{"compound": "N_O in low-density a-InGaZnO4 (5.53 g/cm³)", "system": "first shell of the O site before the defect is introduced: Zn at 1.96 Å, In at 2.05 and 2.07 Å", "method": "HSE06 (relaxed in HSE06)", "remark": "a learned potential made the glass; not checked against measurements, and a related check on crystals missed; one site in one model", "incorporation energy of ½N2 into the O vacancy (initial charge 0, final charge -1, Fermi energy at the CBM, negative if exothermic) [eV]": 0.54, "incorporation energy of ½N2 into the O vacancy (initial charge +2, final charge -1, Fermi energy at the CBM, negative if exothermic) [eV]": -0.47}
{"compound": "amorphous SiO2 with 4.1 OH per nm²", "system": "reaction O-H* + Ir(acac)3 → O-Ir(acac)2* + Hacac (Ir(acac)3 = tris(acetylacetonato)iridium) at a full inhibitor layer of (dimethylamino)trimethylsilane (bound by SiMe3(NMe2) + H* → SiC3H9* + C2H7N; 2.8 per nm²), 1.45 nm² cell, gas at 10 Pa", "method": "transition-state theory on ωB97M-V//r²SCAN+rVV10", "remark": "not checked against measurements; crowded by its periodic images; from a constrained structure, not a true saddle; one patch of a glass that a learned potential made; the final products' energy is unknown; the slab has a lower form; with estimated vibrations", "base-10 logarithm of the per-site net rate in s⁻¹ at 150 °C, assuming no competing reactions": -43.9, "base-10 logarithm of the per-site net rate in s⁻¹ at 250 °C, assuming no competing reactions": -36.4, "base-10 logarithm of the per-site net rate in s⁻¹ at 350 °C, assuming no competing reactions": -31.3}
{"compound": "clean (0001) facet of Ru", "system": "inhibitor layer of hexamethyldisilazane (bound by SiMe3(NHSiMe3) → Si2C6H18N* + ½ H2), supercell area of 1.57 nm²", "method": "rev-vdW-DF2//r²SCAN+rVV10", "remark": "r2SCAN+rVV10 missed its lab check on layers' densities and losses", "areal density at saturation (limit: no sites left, or further molecules bound more than 0.9 eV less strongly than the first) [molecules per nm²]": 2.5}
{"compound": "gas-phase dissociation Si(NH2)(OMe)3 → Si(NH2)(OMe)2 + OCH3", "method": "ωB97M-V//ωB97X-D3(BJ)", "remark": "not checked against measurements", "bond cleavage energy at 0 K [eV]": 5.32}
{"compound": "Sn(NMe2)4 adsorbed on Si(100)-(2×1), with one OH and one H on each dimer, and every OH on the same side of the row", "system": "coverage 0.85 per nm², reacted: split into SnC6H19N3 (with H from the surface, on Si) and C2H6N (on Si), 1 Sn-N bond opened", "method": "r²SCAN+rVV10", "remark": "not checked against measurements; other products may be lower", "ΔE_ads, reactive, from the gas phase (exothermic < 0) [eV]": -1.59}
{"compound": "reaction Cu(CH3N(CH3)CH2C(CH3)O)(dmap)* → Cu(dmap)* + CH3N(CH3)CH2C(CH3)O* on Al-terminated θ-CuAl2(001)", "system": "dmap: 1-dimethylamino-2-propoxide", "method": "RPBE//rev-vdW-DF2", "remark": "this method puts whole depositions too far uphill; a bond is so stretched that an adsorbate may be little more than its pieces", "reaction energy E_rxn, non-interacting separate adsorbates [eV]": -1.01}
{"compound": "loss of one H atom from adsorbed CH3CH2CH2 to the Co(0001) surface, leaving CH3CH2CH* and H*", "method": "RPBE//rev-vdW-DF2", "forward barrier E_a,fwd, referenced to the adsorbed reactant [eV]": 0.47}
{"compound": "TiO2:Lu (rutile, 2 Lu_Ti + 1 V_O in 8 f.u.)", "system": "lowest-energy ordering found, stress-free Imm2 structure, ideal rutile setting with a ≤ b", "method": "PBEsol on r²SCAN+rVV10 geometries", "remark": "not checked against measurements", "average BEC of O along a [e]": -2.63, "average Born dynamical charge of O along b [e]": -2.63, "mean O Born charge Z* parallel to the c axis [e]": -3.01}
{"compound": "Hf2Si2O5N2 in the amorphous state", "system": "reaction Hf-O + HF → Hf-F + H-O of one molecule with one Hf-O bond, at one 1.89 Å bond picked as typical, with the attacked Hf bonded to 3 O and 2 N, and the leaving O to 1 Si and 1 Hf at an angle of 157° to the bond", "method": "r²SCAN+rVV10", "remark": "a learned potential made the glass; the attacked bond doesn't fully break", "calculated Γ-point band gap of the cell at the transition state [eV]": 3.29, "calculated zone-centre energy gap of the cell at the product geometry [eV]": 3.25}
{"compound": "[TiO(H2O)5]²⁺(aq) + C3H4O4(aq) ⇌ [TiO(C3H4O4)(H2O)4]²⁺(aq) + H2O", "system": "ligand, in any protonation state: malonate", "method": "r²SCAN-D4/SMD//B3LYP-D4 with 12 explicit outer waters", "remark": "not checked against measurements, and ωB97M-V/SMD's mean absolute error on binding constants is 1.8 log units", "logarithm of the equilibrium constant (log_10 K) at 25 °C": 0.2}
{"compound": "reaction iPr-amd* → CH3CH(CH3)NC(CH2)NCH(CH3)CH3* + H* on Si-terminated NiSi2(111)", "system": "iPr-amd: N,N'-diisopropylacetamidinate", "method": "harmonic transition-state theory on RPBE//rev-vdW-DF2", "log10 k_fwd (s⁻¹) at 200 °C": 3.9, "log10 k_fwd (s⁻¹) at 300 °C": 5.4, "log10 k_fwd (s⁻¹) at 400 °C": 6.5, "log₁₀(k_−1/s⁻¹), reverse step, per site with θ = 1 for each reacting adsorbate, T = 300 °C": 7.2}
{"compound": "gaseous HfCpF3", "system": "name: (cyclopentadienyl)trifluorohafnium", "method": "binary-encounter-Bethe (BEB) theory on Hartree-Fock orbitals with an ωB97M-V threshold", "remark": "not checked against measurements; Hartree-Fock's electronic state may differ from DFT's", "Maxwellian electron-impact ionization rate coefficient at T_e = 2 eV [m³/s]": 2.8e-16, "Maxwellian electron-impact ionization rate coefficient at T_e = 3 eV [m³/s]": 2.2e-15, "Maxwellian electron-impact ionization rate coefficient at T_e = 5 eV [m³/s]": 1.5e-14, "Maxwellian electron-impact ionization rate coefficient at T_e = 10 eV [m³/s]": 8.6e-14}
{"compound": "dissociative electron ionisation of an isolated CHFCl molecule into CHCl⁺, atomic fluorine and 2 outgoing electrons", "method": "PBE0-D3(BJ)//ωB97X-D3(BJ)", "remark": "not checked against measurements", "thermochemical onset at 0 K [eV]": 14.04}
{"compound": "amorphous Si3N4 with 4.3 NH2 and 4.3 NH per nm²", "system": "reaction [C2H3O2]* + Ru(dmpd)2 → dmpd* + [C2H3O2]Ru(dmpd) (Ru(dmpd)2 = bis(2,4-dimethylpentadienyl)ruthenium) at a full inhibitor layer of acetic acid (bound by AcOH + NH2* → C2H3O2* + NH3; 4.3 per nm²), 1.16 nm² cell, gas at 10 Pa", "method": "transition-state theory on HSE06-D3(BJ)//r²SCAN+rVV10", "remark": "not checked against measurements; from a constrained structure, not a true saddle; its edge-sharing tetrahedra may be unusually reactive; one patch of a glass that a learned potential made; the final products' energy is unknown; the slab has a lower form; with estimated vibrations", "base-10 logarithm of the per-site net rate in s⁻¹ at 150 °C, assuming no competing reactions": -63.7, "base-10 logarithm of the per-site net rate in s⁻¹ at 250 °C, assuming no competing reactions": -51.9, "base-10 logarithm of the per-site net rate in s⁻¹ at 350 °C, assuming no competing reactions": -43.9}
{"compound": "Tl2PdSe2", "space_group": "Pbam", "system": "r2SCAN-relaxed structure, c < a < b", "method": "r²SCAN + spin-orbit coupling", "remark": "without dispersion, so weakly bound layers or chains may lie too far apart; its Fermi surface is small, so slight doping could change this greatly; it has a gap, or nearly one, in some functional, so may be no metal", "ρ₀λ product along a (constant mean free path approximation) [×10⁻¹⁶ Ω m²]": 532, "ρλ along the b axis at constant λ [×10⁻¹⁶ Ω m²]": 270, "ρλ along the c axis at constant λ [×10⁻¹⁶ Ω m²]": 359, "resistivity × mean free path (constant MFP, based on direction-averaged conductivity) [×10⁻¹⁶ Ω m²]": 359}
{"compound": "amorphous oxide with a metal composition of In:Ga:Zn = 10:1:1", "system": "In atom (bonded to 6 O; 3.31 Å from the defect) at an O vacancy (charge +2; the missing O was bonded to 4 In; nearest metals In at 2.1 Å, In at 2.3 Å, In at 2.7 Å, In at 2.9 Å and In at 3.2 Å)", "method": "HSE06 on r²SCAN geometries", "remark": "such values missed their lab check, which had only other elements; a learned potential made the glass; the sign means little, as η is near 1", "nuclear quadrupole interaction constant C_Q(¹¹⁵In) [MHz]": 77}
{"compound": "SnCl2 adsorbed on hydroxylated α-Al2O3(0001), with 15.3 bridging OH per nm²", "system": "coverage 0.73 per nm², intact", "method": "ωB97M-V//r²SCAN+rVV10", "remark": "not checked against measurements", "adsorption energy, negative when adsorption is favourable [eV]": -1.96}
{"compound": "gaseous SiPhCl2", "system": "name: dichloro(phenyl)silicon", "method": "binary-encounter-Bethe (BEB) theory on Hartree-Fock orbitals with an ωB97M-V threshold", "remark": "not checked against measurements", "50 eV total electron ionisation (EI) cross-section [Å²]": 19.8, "70 eV total electron ionisation (EI) cross-section [Å²]": 20.8, "100 eV total electron ionisation (EI) cross-section [Å²]": 20.1, "200 eV total electron ionisation (EI) cross-section [Å²]": 15.7, "500 eV total electron ionisation (EI) cross-section [Å²]": 9.12, "1000 eV total electron ionisation (EI) cross-section [Å²]": 5.50}
{"compound": "monoclinic HfO2", "system": "nitrogen replacing oxygen adjacent to aluminum replacing hafnium (NO–AlHf), charge -1, spin 1/2, on the O site with 3 Hf at a mean 2.08 Å, about C1 symmetry, nucleus: Hf with 6 O at 2.04 to 2.27 Å and 1 N at 2.20 Å, 2.2 Å from the atom with the most spin", "method": "HSE", "remark": "this charge is never the stable one; the isotropic part lacks core polarization", "principal component of A(¹⁷⁷Hf) with the smallest absolute value [MHz]": -22.8, "¹⁷⁷Hf principal hyperfine coupling constant (middle by magnitude) [MHz]": -23.6, "largest-magnitude principal value of the ¹⁷⁷Hf hyperfine tensor [MHz]": -25.4}
{"compound": "single Ir adatom at a B-type step on Ir(111) with Sn in every other edge site", "method": "transition-state theory on r²SCAN+rVV10", "remark": "this method missed its lab check on barriers; the search for paths was incomplete; the adatom is metastable, as it's lower once it enters or rearranges the surface; a saddle lies slightly off the traced path; the added element's arrangement is assumed", "edge-diffusion jump rate per path along the base of the step at 25 °C [s⁻¹]": 0.00039, "edge-diffusion jump rate per path along the base of the step at 100 °C [s⁻¹]": 0.57, "edge-diffusion jump rate per path along the base of the step at 250 °C [s⁻¹]": 2300, "edge-diffusion jump rate per path along the base of the step at 400 °C [s⁻¹]": 230000}
{"compound": "Si28B6P4O75 model of BPSG with three B and two P for every 14 Si", "system": "reaction Si-O + NH3 → Si-NH2 + H-O of one molecule with one Si-O bond, representative scissile bond of 1.61 Å, attacked Si center 4-fold coordinated by O, departing O 2-fold by Si with a bond angle of 139°", "method": "r²SCAN+rVV10", "remark": "the glass is a bond-switching model; other bonds change too", "ZPVE contribution to the reaction energy ΔE_r (w.r.t. the gas-phase reactant and guest-free glass) [eV]": 0.13}
{"compound": "gas-phase reaction SiH3(SMe) → SiH2 + MeSH", "method": "r²SCAN-D4//PBE0-D3(BJ)", "remark": "not checked against measurements", "ΔH_rxn at 298 K [kJ mol⁻¹]": 298.8}
{"compound": "monoclinic ZrO2", "system": "aluminum replacing zirconium (AlZr), defect charge of -1", "method": "r²SCAN", "d_NN(Al–O) [angstrom]": 1.86, "spring constant for stretching between aluminum and the closest oxygen atom [eV/Å²]": 5.3, "separation of aluminum from its 2nd nearest neighbouring oxygen atom [angstrom]": 1.94, "radial Al–O force constant k_r (2nd closest neighbouring O atom) [eV/Å²]": 2.1, "Al–O distance (3rd nearest O atom) [angstrom]": 1.96, "Al–O stretching force constant for the 3rd nearest O atom [eV/Å²]": 0.6}
{"compound": "In-doped Ge (Fd-3m, 3.12 at.% substitutional In, 1.4×10²¹ cm⁻³)", "system": "periodically doped with neutral impurities, r2SCAN cell parameters from before doping, excluding SOC, CB edge read at the L point", "method": "TASK on r²SCAN geometries", "remark": "not checked against measurements", "shift with doping of the lowest-lying state of the split conduction band minimum (CBM) [eV]": 0.051, "unfolded spectral weight of the lowest component of the split conduction band minimum [%]": 72, "shift with doping of the next-to-lowest level of the split conduction band minimum (CBM) [eV]": 0.404, "unfolding weight of the second CBM sublevel in order of increasing energy [%]": 18}